Within PBE+D3(BJ), an ultrathin sheet of Hf$_2$As$_2$BrI (Pmm2, No. 25) (1L) is found to have a mean distance to the nearest neighbour of 2.705 Å, a height between the outermost atoms of 5.995 Å, a lattice constant a of 3.808 Å and a lattice constant b of 5.274 Å. The (010) surface plane of tantalum niobium phosphide (TaNbP$_2$) (Pmm2, No. 25) (14.9 Å thin film) was studied in r2SCAN, where its mean distance to the nearest neighbour equals 2.489 Å, its distance between the film's outermost nuclei equals 13.41 Å and its shortest distance between two atoms equals 2.376 Å.